DFT results

We ran rSCAN on tetragonal HfSi3N4 (P4/mmm, No. 123) (remark: doubtful: it includes the strain energy of another functional's geometry) and found that its formation enthalpy is -0.20 eV atom⁻¹.